Computed values

r2SCAN (VASP) gives Be on Al's site at the coherent twin boundary on (111) in Al in Fm-3m (remark: not checked against measurements) a segregation energy at the site closest to the fault plane (negative = bound) of 0.028 eV and a segregation energy at the lowest-energy site near the fault (negative = bound) of -0.010 eV.
r2SCAN meta-GGA predicts that O on N's site in Si2N2O in Cmc21 (charge -1, atom: O with 2 Si at 1.59 to 1.70 Å, part of the defect) (remark: the vacancy's electrons may be shared out unevenly) has an O Bader charge q (ground state) of -1.65 e and a change in O Bader charge relative to the perfect crystal of -0.01 e.
rev-vdW-DF2//r2SCAN+rVV10 gives H2O adsorbed on the hydroxylated (0001) surface of α-Al2O3 carrying 5.1 terminal and 5.1 bridging OH per nm² (adsorbed without dissociation, 0.73/nm²) (remark: not checked against measurements) a binding energy to the surface (negative if bound) of -0.95 eV.
transition-state theory on HSE06-D3(BJ)//r2SCAN+rVV10 predicts that the etch step (*O)3SiF + H2S(g) → (*O)2SiF(SH) + *OH (H2S breaking the Si-O back bond) on single-silanol-terminated (101) surface of α-cristobalite SiO2 with a hydroxyl density of 4.9 nm⁻² (periodic slab with a lateral area of 1.63 nm²) (remark: r2SCAN+rVV10 missed its lab check on barriers) has a log10 of the reaction rate per free site in s⁻¹ from the gas phase at 1 Torr and 25 °C of -22.8, a log10 of the reaction rate per free site in s⁻¹ from the gas phase at 1 Torr and 250 °C of -12.2, a log10 of the reaction rate per free site in s⁻¹ from the gas phase at 1 Torr and 600 °C of -6.4, a log10 of the elementary-step rate constant in s⁻¹ from the adsorbed state at T = 25 °C of -20.5, a log10 of the elementary-step rate constant in s⁻¹ from the adsorbed state at T = 250 °C of -6.7 and a log10 of the elementary-step rate constant in s⁻¹ from the adsorbed state at T = 600 °C of 0.6.
r2SCAN+SOC + a Boltzmann size-effect model predicts that PdCd in P4/mmm (averaged over orientations, single crystal with fully diffuse surfaces) (remark: not checked against measurements; its bulk resistivity comes from a calculation that missed its lab check) has a film resistivity ρ at t = 5 nm, T = 295 K of 14.9 uOhm cm, a film resistivity ρ at t = 10 nm, T = 295 K of 9.72 uOhm cm, a film resistivity ρ at t = 20 nm, T = 295 K of 6.82 uOhm cm and a film resistivity ρ at t = 50 nm, T = 295 K of 4.90 uOhm cm.
transition-state theory on r2SCAN+rVV10 predicts that the reaction [C3H9OSi]* + Hf(NMe2)4 → NMe2* + [C3H9OSi]Hf(NMe2)3* (Hf(NMe2)4 = tetrakis(dimethylamido)hafnium) at a full inhibitor layer of methoxytrimethylsilane (bound by SiMe3(OMe) → SiC4H11O* + ½ H2; 2.5 per nm²) on clean Ru(0001) surface (10 Pa gas pressure, 1.57 nm² cell) (remark: not checked against measurements; from a constrained structure, not a true saddle; the product can fall back, so it assumes a further step that takes 1 s; with estimated vibrations) has a log10 of the site-normalised net rate (s⁻¹) at 150 °C, parallel reactions not considered of -21.1, a log10 of the site-normalised net rate (s⁻¹) at 250 °C, parallel reactions not considered of -20.9 and a log10 of the site-normalised net rate (s⁻¹) at 350 °C, parallel reactions not considered of -20.7.
ωB97M-V//ωB97X-D3(BJ) gives the gas-phase dissociation TeCl(NMe2) → Te(NMe2) + Cl (remark: not checked against measurements) a bond dissociation energy at 0 K of 2.75 eV.
transition-state theory on rev-vdW-DF2//r2SCAN+rVV10 gives the reaction MoO2Br2 → MoO2Br* + Br* on a-HfO2 (6.7 OH/nm²) (10 Pa gas pressure, 1.19 nm² cell) (remark: this method missed its lab check on sticking probabilities; a lower path may exist; one patch of a glass that a learned potential made; other bonds change too; the product can fall back, so it assumes a further step that takes 1 s; the saddle may be that of another motion; with estimated vibrations) a log10 of the site-normalised net rate (s⁻¹) at 150 °C, parallel reactions not considered of -1.7, a log10 of the site-normalised net rate (s⁻¹) at 250 °C, parallel reactions not considered of -1.8, a log10 of the site-normalised net rate (s⁻¹) at 350 °C, parallel reactions not considered of -3.6 and a log10 of the site-normalised net rate (s⁻¹) at 450 °C, parallel reactions not considered of -5.0.
rev-vdW-DF2//r2SCAN+rVV10 predicts that the reaction Ru(dmbd)(CO)3 → C9H9O3Ru* + H* (by C-H scission, on the surface's metal atoms; Ru(dmbd)(CO)3 = tricarbonyl(2,3-dimethylbutadiene)ruthenium) on Mo(110) surface covered by half a monolayer of oxygen on triply coordinated sites in a (2×1) pattern (lateral cell area: 1.12 nm²) (remark: not checked against measurements) has a ΔEr for forming the adsorbed products from the non-interacting reactants of -0.51 eV.
r2SCAN+rVV10 predicts that TiCl4 adsorbed on bare Ge(111), with adatoms and rest atoms (2×2) (coverage 0.60 per nm², intact) (remark: at best metastable, as a reacted form is lower in r2SCAN+rVV10) has an adsorbate net charge from Bader analysis of -0.30 e and a change in vacuum level on adsorption of 0.71 eV.
r2SCAN meta-GGA predicts that a Ga atom (bonded to 4 O; to 5 O without the defect; 2.30 Å from the defect) at an O vacancy (charge 0; the missing O was bonded to 1 In and 3 Ga; nearest metals In at 1.8 Å, Ga at 2.0 Å, Ga at 2.3 Å, Ga at 2.3 Å and Zn at 3.5 Å) in amorphous In-Ga-Zn oxide (In:Ga:Zn = 2:3:1) (remark: such values missed their lab check; a learned potential made the glass) has a ⁷¹Ga C_Q of 18.3 MHz and a quadrupolar asymmetry parameter ηQ of 0.19.
DFT (PBEsol) gives HfO2:Ti (6.25 cat%) in the monoclinic P21/c phase (in-plane cell vectors of the polar phase's (111) plane scaled by -2% biaxial strain, own orientation of lowest energy, one special quasi-random Hf30Ti2O64 cell) (remark: not checked against measurements; the monoclinic phase is strongly distorted) an average low-frequency dielectric constant at constant strain of 22.3, an out-of-plane static dielectric constant at constant strain, long axis about 55° and twofold axis about 55° off the film normal, the normal lying in its acute angle of 21.0, a tr(ε∞)/3 of 5.06, a minimum principal static dielectric constant (clamped, constant strain) of 15.8, a middle principal static relative permittivity at fixed strain of 21.6 and a largest principal static εr at constant strain of 29.4.
PBE0-D3(BJ)//ωB97X-D3(BJ) gives the gas-phase ion-pair formation e⁻ + Ir(acac)(C4H6) → Ir(C4H6)⁺ + acac⁻ + e⁻ (acac: acetylacetonato, ligand: butadiene) (remark: not checked against measurements) a thermochemical reaction threshold ΔE(0 K) of 8.70 eV.
HSE06 hybrid DFT predicts that an osmium-for-magnesium substitution in magnesium oxide (MgO) (most stable configuration of each charge state) (remark: not checked against measurements) has a V_rel (q = +1, EF = VBM) of 2.3 Å³ and a relaxation volume in charge state +1 with the Fermi level at the conduction band minimum of 12.6 Å³.
rev-vdW-DF2 on r2SCAN+rVV10 geometries predicts that the reaction Si-OH + NH3 → Si-NH2 + H2O of one molecule with one Si-OH bond in a-SiO2 with OH:Si = 1:6 (Si36O75H6 cell) (for cleavage of one 1.62 Å bond chosen for its low final-state energy, with attack on Si bound to 4 O and the leaving-group O joining 1 H and 1 Si at 114°) (remark: not checked against measurements; the glass is a bond-switching model; other bonds change too) has an energy of the pre-reaction complex relative to the gas-phase molecule and the bare glass of -0.60 eV.
PBEsol on rescaled r2SCAN geometries gives a suspended 0.95 nm diameter [100]-oriented nanowire of cubic rhodium aluminide (RhAl) in Pm-3m, cubic (longitudinal transport at 300 K, one 16-atom Al8Rh8 unit per period) (remark: not checked against measurements) a conductance in the ballistic limit of 7.43 G₀, a ballistic conductance per unit cross-sectional area of 0.814 ×10¹⁵ S/m², a ballistic conductance per area normalized to the bulk value of 1.69 and a conductivity normalised by its bulk value at the same constant τ of 1.42.